DFT results

PBE0-D3(BJ) gives the gas-phase reaction SiEt4 + HF → SiEt3F + C2H6 a 298 K reaction enthalpy of -143.1 kJ/mol and a reaction entropy change at 298 K, 1 bar of 23 J/(mol K).